[ωB97M-V/C-PCM//B3LYP-D4] wet chemical oxidation of the Ge-Si bond in SiGe (cluster model Ge(OH)3-SiH3) by HO2⁻ in water, extra explicit H2O: 3, etchant: 1 mol/L, reaction type: multistep oxidation (remark: this method missed its lab check; ωB97M-V's barriers for Ge and SiGe are far above those from measured etch rates): Gibbs energy of activation at 25 °C taken as the largest increase from the reactants or any preceding minimum = 84.8 kJ/mol, per-bond log10 TST rate (rate in s⁻¹) for 1 M etchant at T = 25 °C = -2.1
[RPBE//rev-vdW-DF2] reaction Ir(EtCp)(cod)* + O* → Ir(cod)* + cyclo[C(CH2CH3)(O)CHCHCHCH]* on Ir(111), cod: 1,5-cyclooctadiene (remark: this method puts whole depositions too far uphill): reaction energy with each species adsorbed separately = -1.53 eV
[r2SCAN+rVV10] amorphous SiO2 with a free OH density of 1.4 nm⁻², etch step (*O)SiF3 + HF(g) → *OH + SiF4(g) (HF breaking the last Si-O back bond; once the site has reacted with 2 HF), Si site with initial Si-F bond lengths of 1.56, 1.57 and 1.58 Å and Si-O of 1.59 Å, cleavage of the 1.59 Å bond, 1.45 nm² surface cell (remark: one patch of a glass that a learned potential made; one site of one small amorphous model; the surface is metastable, as it has a lower form): product O-H bond length (new bond) = 0.96 angstrom
[r2SCAN on r2SCAN+rVV10 geometries] a-InGaZnO4 functionalized with OH at 6.9 groups/nm², surface Ga atom (bonded to 5 O; 1.4 Å below the adsorbate-free surface's top heavy atom) beside intact adsorbed Si2Cl6, adsorbate coverage of 0.86 per nm² (remark: one small patch, and a learned potential made the glass; the surface is metastable, as it has a lower form; at best metastable, as a reacted form is lower; a bond of the surface opens): net Bader charge of the gallium atom in the ground state = 1.92 e, final-state partial charge on Ga from Bader analysis, including the charge of the core hole = 2.32 e
[r2SCAN+rVV10//rev-vdW-DF2] Ni(dmap) adsorbed on Al/Ni-terminated NiAl(110), dmap: 1-dimethylamino-2-propoxide (remark: the same calculation in rev-vdW-DF2 missed its lab check): formation energy (reference states: Ni(s), CH4(g), H2O(g), NH3(g), H2(g)) = 3.96 eV
[r2SCAN+rVV10] HfF4(100), ligand transfer F* + Ga(NMe2)3 → NMe2* + GaF(NMe2)2, which hands NMe2 to a top Hf atom (originally bonded to 6 F), 1.52 nm² cell: interatomic N-Hf distance in the activated complex (bond made by the reaction) = 2.06 angstrom, interatomic Ga-F distance in the activated complex (bond made by the reaction) = 1.90 angstrom, Ga-N separation at the saddle point (bond broken in the reaction) = 2.70 angstrom, F-Hf separation at the saddle point (bond broken in the reaction) = 2.14 angstrom, lower bound on the imaginary frequency of the transition state = 78 cm-1
[B2GP-PLYP-D3(BJ)//ωB97X-D3(BJ)] gas-phase reaction e + CF2ICF2I → CF2ICF2 + I⁺ + 2e, parent molecule: tetrafluoro-1,2-diiodoethane (remark: this method's mean absolute error is over its lab check's limit): minimum energy thermochemically required for the reaction at 0 K = 12.36 eV
[ωB97M-V//ωB97X-D3(BJ)] fragmentation of an isolated Mo(CO)3(PH3) molecule into Mo(CO)2(PH3)⁻ and CO upon electron attachment (remark: not checked against measurements): minimum energy thermochemically required for the reaction at 0 K = 1.01 eV
[transition-state theory on optB88-vdW//r2SCAN+rVV10] clean (100)-oriented TiN surface, (benzene)(1,3-cyclohexadiene)ruthenium adsorbed, supercell area 1.16 nm², p_gas = 10 Pa (remark: not checked against measurements; the adsorbed molecule has a nearly broken bond): log₁₀ of the equilibrium fractional surface coverage of the undissociated molecule at 250 °C, reactions excluded = -3.8
[DFT (r2SCAN)] C at the Σ5 (001) twist grain boundary in fcc Cu, one segregated atom for every 0.64 nm² of boundary (remark: not checked against measurements): energy change on moving the solute from an interstitial site in bulk Cu to its most stable site on either fracture surface = -1.16 eV
[DFT (r2SCAN)] BN (boron nitride) [F-43m], Cl_N defect, +1 charge state with 1 unpaired e⁻: Cl displacement from the ideal lattice site = 0.01 angstrom
[r2SCAN+rVV10] ZnEt2 adsorbed on fluorinated rutile TiO2(110), with 5.2 terminal F and 5.2 bridging F per nm², associative (non-dissociative) adsorption at 0.87 nm⁻² (remark: not checked against measurements; the program warned about an electronic state; the gap nearly closes, so it's sensitive to the cell and method; depends on the slab's thickness; the surface is metastable, as it has a lower form; at best metastable, as a reacted form is lower in r2SCAN+rVV10): adsorption energy E_ads (negative = exothermic) = -1.39 eV
[r2SCAN+rVV10] shorted MIM structure with cobalt-terminated CoAl(001) plates and a (001)-oriented P4mm BaTiO3 insulator, 17 cation planes thick, ending in BaO, CsCl-type CoAl strained to fit the film, abrupt single-domain model, at the interface that the polarization points toward (remark: not checked against measurements): areal density of O(film)–Co(electrode) contacts = 6.4 per nm², closest O(film)···Co(electrode) contact = 2.07 angstrom, average length of interfacial contacts between O atoms of the film and Co atoms of the electrode = 2.07 angstrom, areal density of Ba(film)–Co(electrode) contacts = 31.8 per nm², closest Ba(film)···Co(electrode) contact = 2.38 angstrom, average length of interfacial contacts between Ba atoms of the film and Co atoms of the electrode = 3.30 angstrom
[r2SCAN+rVV10 with PBEsol's Born charges and ε∞] TiO2 in the rutile structure with Sn occupying 1 of the Ti sites in 8 formula units, (001) layer, 0% equibiaxial strain, C2/m monodomain, rutile aristotype axes a ≤ b, constant-strain conditions at 0 K (remark: this method missed its lab check; undoped rutile TiO2 comes out much too soft): average static dielectric constant = 257, static dielectric constant perpendicular to the film = 214, total (electronic + ionic) dielectric constant along a = 279, static dielectric constant along b = 279, c-axis static dielectric constant = 214
[r2SCAN+rVV10] an O vacancy near the interface of amorphous SiO2 on monolayer MoS2, 2.5 Å into the amorphous SiO2 from interface 1, total charge +1, reaction: Si-H-Si → Si-Si + H on a nearby anion (remark: one path at one site in one model; may include a change elsewhere in the stack; the products have a lower arrangement; only H's modes are counted; not checked against measurements): ΔE_ZPE‡ (forward, H) = -0.052 eV, ΔE_ZPE‡ (forward, D) = -0.037 eV, zero-point shift of the backward barrier, protium = -0.135 eV, change in reverse barrier height due to zero-point energy, D case = -0.096 eV, ΔE_ZPE (reaction, H) = 0.083 eV, ZPE(final state) − ZPE(initial state), D isotope = 0.059 eV
[ωB97X-D3(BJ)] the gas-phase reaction MoH2Cp2 + Si(NH2)3 → MoHCp2 + SiH(NH2)3, second reactant: a molecular model of a K centre, which is a threefold Si with an unpaired electron; surface modeled: silicon nitride: activation entropy at 298 K and 1 bar relative to the separated reactants on the doublet surface = -176.3 J/(mol K), zero-point energy correction to the activation enthalpy from separated reactants (doublet pathway) = 4.0 kJ/mol
[ωB97X-D3(BJ)] intermediate of the gas-phase reaction Mo(MeCp)(CO)2(NO) + Si(NH2)4 → Mo(NH2)(CO)2(NO) + Si(NH2)3(cyclo[C(CH3)CHCHCHCH]), singlet, with both the old and the new bonds; second reactant: a molecular model of an amino group; surface modeled: silicon nitride: S_rel (298 K, 1 bar, separated reactants as zero) = -217.6 J/(mol K), d(Mo–N) of the additional bond between the reactants = 2.25 angstrom, Mayer bond order of the additional Mo–N bond between the two reactants = 0.47, sum of Hirshfeld charges on the atoms of the first reactant = 0.06 e
[DFT (LDA)] antipolar Pbca phase of ZrO2 with Al substituted on 6.25% of the cation sites and 1.56% of the O sites vacant for charge compensation, -2% biaxial strain relative to the polar phase's (001) plane, lowest-energy orientation for this phase, one Zr30Al2O63 SQS cell (remark: not checked against measurements): ΔE vs. polar Pca21 film = -21.3 meV per formula unit
[RPBE//r2SCAN+rVV10] bixbyite-type In2O3(111) with 6.8 HF per nm² adsorbed on the clean surface, removal of one surface atom as InF3(g), in-plane supercell area: 1.78 nm2 (remark: not checked against measurements; a rebuilt layer, which a real surface needn't reach; an upper bound): E_removal (easiest site found, any ligands from the surface) = 2.58 eV
[r2SCAN+rVV10] AlN(10-10), with one NH2 on each top Al and one H on each top N, after adsorbing 6.5 HCl per nm², in-plane supercell area: 0.93 nm2: highest occupied energy level in the top half of the slab with respect to vacuum = -5.84 eV, E_LUMO − E_vac for the upper half of the slab = -1.23 eV
[rev-vdW-DF2//r2SCAN+rVV10] W (110), bare, reaction [CHO2]* + HfCl4 → Cl* + [CHO2]HfCl3* at a full inhibitor layer of HCOOH (bound by HCOOH → CHO2* + ½ H2; 7.4 per nm²), 1.48 nm² periodic slab model (remark: not checked against measurements; from a constrained structure, not a true saddle): apparent activation energy relative to the separated reactants = 0.76 eV, ETS − EIS, with the adsorbed state as initial state (IS) = 2.19 eV
[DFT (r2SCAN)] B-tantalum pentoxide [C2/c], Ar_i defect: shortest Ar–O bond length, q = 0 = 2.33 angstrom
[ωB97M-V//ωB97X-D3(BJ)] reaction GeFBr2(g) + e⁻ → GeBr2⁻(g) + F(g) (remark: not checked against measurements): minimum energy thermochemically required for the reaction at 0 K = 1.61 eV
[transition-state theory on r2SCAN-D4//PBE0-D3(BJ)] gas-phase reaction SnH3(iBu) → SnH4 + Me2C=CH2 (remark: not checked against measurements): log10 of the high-pressure-limit rate constant in s⁻¹ at 200 °C = -19.3, log10 of the high-pressure-limit rate constant in s⁻¹ at 300 °C = -13.6, log10 of the high-pressure-limit rate constant in s⁻¹ at 400 °C = -9.6